Task: estimate the PBEsol result for Ag2CuSn (space group P21/m) (+3% biaxial strain in the (001) plane).
Answer: longest distance from Ag to its first shell of neighbours 3.046 Å and strain normal to the (001) plane -4.059 %

Task: estimate the r2SCAN result for the Ag-In-Bi compound Ag3In3Bi2 (space group No. 6) (at 3 gigapascals).
Answer: longest distance from Ag to its first shell of neighbours 3.371 Å and change in volume -5.728 %

Task: estimate the PBEsol result for CoAgSi2 (space group Pmn21) (at 6 GPa).
Answer: longest distance from Ag to its first shell of neighbours 3.063 Å and change in volume -3.840 %